We ran DFT (r2SCAN) on BaLuCu4 (space group P6/mmm) and found that its theoretical density is 7.52 g/cm³, its decomposition energy (negative if stable) is 37 meV per atom, its cohesive energy Ec is 3.78 eV atom⁻¹ and its density of states at the Fermi level is 0.53 per eV per atom.
When Y2Sc2Ru3H2 (space group I4/mmm) is calculated with DFT (r2SCAN), the theoretical density is 6.52 g/cm³, the decomposition energy (negative if stable) is 67 meV per atom, the cohesive energy Ec is 4.95 eV atom⁻¹ and the density of states at the Fermi level is 0.43 per eV per atom.
We ran DFT (r2SCAN) on orthorhombic BaZn4O5 (space group Cmmm) and found that its theoretical density is 6.38 g/cm³, its decomposition energy (negative if stable) is 52 meV per atom and its cohesive energy Ec is 4.05 eV atom⁻¹.
We ran DFT (r2SCAN) on monoclinic BaSr6O2(O2)5 (space group C2/m) and found that its theoretical density is 4.88 g/cm³, its decomposition energy (negative if stable) is 33 meV per atom and its cohesive energy Ec is 4.72 eV atom⁻¹.
We ran DFT (r2SCAN) on tetragonal CsLaRh4Ge4 (space group P4/mmm) and found that its theoretical density is 7.34 g/cm³, its decomposition energy (negative if stable) is 23 meV per atom, its cohesive energy Ec is 4.90 eV atom⁻¹ and its density of states at the Fermi level is 0.48 per eV per atom.
When monoclinic Y2O2(SO4) (space group C2/c) is calculated with DFT (r2SCAN), the theoretical density is 4.79 g/cm³, the decomposition energy (negative if stable) is -56 meV per atom and the cohesive energy Ec is 6.09 eV atom⁻¹.
We ran r2SCAN+rVV10 on rhombohedral CaC6 (space group R-3m) and found that its theoretical density is 2.59 g/cm³, its decomposition energy (negative if stable) is 31 meV per atom, its cohesive energy Ec is 7.00 eV atom⁻¹ and its density of states at the Fermi level is 0.20 per eV per atom.
When trigonal Pb2BrF3 (space group P-3m1) is calculated with r2SCAN+rVV10, the theoretical density is 8.08 g/cm³, the decomposition energy (negative if stable) is 37 meV per atom and the cohesive energy Ec is 3.90 eV atom⁻¹.
We ran DFT (r2SCAN) on KIr2As2 (space group I4/mmm) and found that its theoretical density is 8.79 g/cm³, its cohesive energy Ec is 4.71 eV atom⁻¹ and its density of states at the Fermi level is 0.25 per eV per atom.
When trigonal NaLuTe2 (space group P-3m1) is calculated with DFT (r2SCAN), the theoretical density is 6.10 g/cm³, the decomposition energy (negative if stable) is 8 meV per atom and the cohesive energy Ec is 3.98 eV atom⁻¹.
When tetragonal Ho2RuPt (space group I4/mmm) is calculated with DFT (r2SCAN), the theoretical density is 13.17 g/cm³ and the density of states at the Fermi level is 0.408 per eV per atom.
When tetragonal Th16As2O29 (space group I-42m) (non-spin-polarized) is calculated with DFT (r2SCAN), the theoretical density is 9.56 g/cm³ and the cohesive energy Ec is 7.74 eV atom⁻¹.
When tetragonal Y5Pd2Tl (space group I4/mcm) is calculated with DFT (r2SCAN), the theoretical density is 6.86 g/cm³, the decomposition energy (negative if stable) is 7 meV per atom, the cohesive energy Ec is 4.48 eV atom⁻¹ and the density of states at the Fermi level is 0.98 per eV per atom.
We ran DFT (r2SCAN) on LiZn2GaO4 (space group Pc) and found that its theoretical density is 5.02 g/cm³ and its cohesive energy Ec is 4.27 eV atom⁻¹.
We ran DFT (r2SCAN) on Ag3Bi5I12 (space group R3) (no spin) and found that its theoretical density is 5.71 g/cm³ and its cohesive energy Ec is 2.12 eV atom⁻¹.
We ran DFT (r2SCAN) on dehydrated K-natrolite (K2Al2Si3O10) and found that its theoretical density is 2.50 g/cm³, its decomposition energy (negative if stable) is 23 meV per atom and its cohesive energy Ec is 6.03 eV atom⁻¹.
We ran DFT (r2SCAN) on hexagonal NaRu6P4 (space group P-6m2) and found that its theoretical density is 8.31 g/cm³, its decomposition energy (negative if stable) is 35 meV per atom, its cohesive energy Ec is 5.30 eV atom⁻¹ and its density of states at the Fermi level is 0.45 per eV per atom.
When tetragonal NaLaTiO4 (space group P4/nmm) is calculated with DFT (r2SCAN), the theoretical density is 4.91 g/cm³, the decomposition energy (negative if stable) is 2 meV per atom and the cohesive energy Ec is 6.25 eV atom⁻¹.
When CaSn2P2 (space group R-3m) is calculated with r2SCAN+rVV10, the theoretical density is 4.65 g/cm³, the decomposition energy (negative if stable) is -33 meV per atom, the cohesive energy Ec is 3.86 eV atom⁻¹ and the density of states at the Fermi level is 0.08 per eV per atom.
When tetragonal RaPd2P2 (space group I4/mmm) is calculated with DFT (r2SCAN), the theoretical density is 7.56 g/cm³, the decomposition energy (negative if stable) is 37 meV per atom, the cohesive energy Ec is 4.09 eV atom⁻¹ and the density of states at the Fermi level is 0.40 per eV per atom.
We ran DFT-PBE on WCo3 (space group Pm-3m) and found that its theoretical density is 12.89 g/cm³, its decomposition energy (negative if stable) is 39 meV per atom, its cohesive energy Ec is 5.92 eV atom⁻¹ and its density of states at the Fermi level is 0.58 per eV per atom.
In the lab, CdSnO3 (perovskite type, Pnma) shows a density of 7.615 g/cm³ (X-ray cell volume). We ran r2SCAN+rVV10 on ilmenite CdSnO3 (space group R-3) and found that its theoretical density is 7.20 g/cm³, its decomposition energy (negative if stable) is 7 meV per atom and its cohesive energy Ec is 4.38 eV atom⁻¹.
When CeN (Fm-3m) is measured, the cohesive energy is 293 kcal/mol (six-coordinate structure). When CeN (cubic, Fm-3m) is measured, the density is 8.09 g/cm³ (theoretical). We ran DFT-PBE on rock-salt CeN (non-spin-polarized) and found that its theoretical density is 7.95 g/cm³, its cohesive energy Ec is 6.29 eV atom⁻¹ and its density of states at the Fermi level is 1.43 per eV per atom.
Measurements on Na2Si4O9 (ertixiite, cubic) find a density of 2.34 g/cm³ (calculated from X-ray cell). We ran DFT (r2SCAN) on triclinic Na2Si4O9 (space group P1) and found that its theoretical density is 2.38 g/cm³, its decomposition energy (negative if stable) is 40 meV per atom and its cohesive energy Ec is 5.90 eV atom⁻¹.